Computed values

- TaFeAs2 (Pnma): r2SCAN+rVV10 formation enthalpy -0.36 eV/atom
- ZrPdB (P321): r2SCAN formation enthalpy -0.89 eV/atom